Computed values

Mn2O2(SeO3) (P-1, #2) by r2SCAN+U+rVV10 -> magnetic moment per atom 0.00 μ_B/atom
ordered SnSe0.5S0.5 (Cm, #8) by optB86b-vdW -> magnetic moment per atom 0.00 μ_B/atom